DFT results

Ca₂RhAlO₆ (C2/m)
functional: HSEsol
magnetic moment per atom: 0.20 Bohr magnetons per atom

Ir₃PtAl₄ (R3̄m)
functional: r2SCAN
DOS near E_F (about ±0.2 eV): 0.699 states/eV per atom

Ru₂PtAl₄ (R3̄m)
functional: HSE06
incompressibility: 180 GPa

PdAu3Ga6 (P3m1), on the lattice of PdAu3Sn6
functional: r2SCAN-L
DOS near E_F (about ±0.2 eV): 0.482 states/eV per atom

Mg₃WPd₁₂ (P4/mmm), 6 GPa
functional: EAM (force field)
mean atomic volume: 15.4 Å³ per atom

Mg₂ZnO₃ (P2₁/m)
functional: rev-vdW-DF2
remark: doubtful: it relaxed to a cell whose proportions differ from the given one's by over 8%
reciprocal of the direction-averaged inverse hole effective mass: 1.385 m_e

ZnHgS₂ (P2₁/m)
functional: r2SCAN+rVV10
mean Zn-site bond distance (CN = 3): 2.309 Å

PbGe₂Cl₆ (C2/m), ε_[100] = -1%, uniaxial
functional: LMBJ
theoretical minimum direct energy gap: 3.975 eV

α-N (Pa-3), +1.5% shear strain between [001] and [110]
functional: PET-MAD-S 1.6+D3(BJ) (machine-learned potential)
strain-induced change in total energy: -0.622 meV per atom
shear stress σ_s: 0.021 GPa

Cu₃Rh (P6₃/mmc)
functional: optB88-vdW
theoretical energy gap: 0.00 eV

Zr₄BN₃ (Pm3̄m)
functional: r2SCAN
mean atomic volume: 12.6 Å³ per atom

CdTi₂C (R3̄m)
functional: MS0
DOS near E_F (about ±0.2 eV): 0.481 states/eV per atom
average Fermi velocity: 3.705 10⁵ m/s

gamma-Ge3N4 (Fd-3m), -1.6% biaxial strain in the (110) plane
functional: r2SCAN50
theoretical minimum direct energy gap: 6.418 eV
optical transition energy (median): 12.84 eV

LiAgScAlSe4 (C2)
functional: HSE06
theoretical energy gap: 3.10 eV

HgAl₂Po₄ (I4̄), +3% (001) biaxial strain, out-of-plane dimension fixed
functional: r2SCAN
strain-induced change in total energy: 10.57 meV per atom
average of the two in-plane principal stresses (tension taken as positive): 1.508 GPa

VW3C2N2 (P3m1)
functional: PET-OMat-S (machine-learned potential)
remark: without LO-TO splitting
top zone-centre optical mode: 713 1/cm

MgPd₆In (P4/mmm)
functional: rev-vdW-DF2
formation energy: -0.42 eV/atom

Mn2Fe9Co (P-6m2), -4.5% uniaxial strain along [0001], other dimensions held
functional: PBEsol
DOS near E_F (about ±0.4 eV): 1.185 states/eV per atom
highest spin moment of any atom: 0.000 μ_B

Ti₄Rh₄As₃P (Pm)
functional: r2SCAN
mean atomic volume: 14.6 Å³ per atom

BaCaPb (Pnma), at 3 GPa
functional: HSE06
theoretical energy gap: 0.55 eV

Hg₄ZnSeTe₄ (R3m), ε_[0001] = +0.5%, uniaxial
functional: GAM
applied uniaxial stress (σ > 0 for tension): 0.227 GPa

Mg₄Zn₃O₇ (R3̄m), (0001) in-plane biaxial strain of -2%
functional: r2SCAN
reciprocal of the direction-averaged inverse hole effective mass: 1.218 m_e
strain-induced change in total energy: 9.817 meV per atom
average of the two in-plane principal stresses (tension taken as positive): -8.364 GPa

Si9C7 (R3m), at 1 GPa
functional: vdW-DF2
remark: doubtful
DOS near E_F (about ±0.4 eV): 0.219 states/eV per atom

C₄H₁₀Br₂AuN₁₀ (P1̄)
functional: BEEF-vdW
DOS near E_F (about ±0.4 eV): 0.104 states/eV per atom